Simulation summary

MgZn4SSe4 (R3m), -1.5% biaxial strain in the (10-10) plane by r2SCAN => hole eff. mass (directional harmonic avg.) 0.392 m₀, elastic strain energy 3.878 meV atom⁻¹, mean in-plane stress (negative in compression) -1.744 GPa
In<sub>2</sub>N<sub>3</sub>Sc (P3m1) by LDA => hole eff. mass (directional harmonic avg.) 0.417 m₀
As<sub>2</sub>F<sub>12</sub>Zn (P-1) by rev-vdW-DF2 (remark: doubtful) => hole eff. mass (directional harmonic avg.) 5.457 m₀
Lu<sub>2</sub>Se<sub>3</sub> (R-3) by PBEsol => hole eff. mass (directional harmonic avg.) 0.343 m₀
BIn<sub>2</sub>N<sub>4</sub>Sc (R3m) by PBEsol => hole eff. mass (directional harmonic avg.) 0.576 m₀
Ag3P11 (Cm), at 1.5 GPa by PBEsol => hole eff. mass (directional harmonic avg.) 0.316 m₀
ordered Ga<sub>2.5</sub>Al<sub>0.5</sub>BN<sub>4</sub> (P3m1), at a pressure of 6 GPa by r2SCAN => hole eff. mass (directional harmonic avg.) 0.675 m₀
C<sub>2</sub>H<sub>6</sub>Hg (P2<sub>1</sub>/c), at a pressure of 0.5 GPa by r2SCAN+D3(BJ) (remark: doubtful) => hole eff. mass (directional harmonic avg.) 1.979 m₀
Mg8TiSi3O16 (Pm) by SOGGA => hole eff. mass (directional harmonic avg.) 2.082 m₀
Sr2AlNbO6 (Fm-3m), +3% biaxial strain in the (001) plane, other dimensions held by LAK (remark: doubtful) => hole eff. mass (directional harmonic avg.) 1.242 m₀
BiGa<sub>2</sub>Ir<sub>4</sub>Nb<sub>4</sub>Sb (I-4), under +2.25% shear between [110] and [001] by PBEsol => hole eff. mass (directional harmonic avg.) 0.403 m₀, elastic strain energy 2.323 meV atom⁻¹, stress in shear 1.745 GPa
NO<sub>3</sub>Sr<sub>2</sub>Ta (Immm), at a pressure of 4 GPa by BEEF-vdW => hole eff. mass (directional harmonic avg.) 0.362 m₀
AlB<sub>2</sub>P<sub>2</sub>Sb (P3m1) by vdW-DF3-opt1 => hole eff. mass (directional harmonic avg.) 0.285 m₀
Li7TaO6 (R3), +1.5% shear strain between [11-20] and [1-100] by vdW-DF-C09 => hole eff. mass (directional harmonic avg.) 1.169 m₀, elastic strain energy 0.320 meV atom⁻¹, stress in shear 0.730 GPa
Ga2STe2 (C2/m), +3.6% shear strain between [001] and [010] by rev-vdW-DF2 => hole eff. mass (directional harmonic avg.) 0.356 m₀, elastic strain energy 0.882 meV atom⁻¹, stress in shear 0.250 GPa
Ca4N2HBr (R-3m) by r2SCAN (remark: doubtful) => hole eff. mass (directional harmonic avg.) 3.772 m₀